First-principles data

- spinel ZnCr2S4: rev-vdW-DF2 (remark: without LO-TO splitting) highest-frequency Γ mode without LO–TO splitting 379 1/cm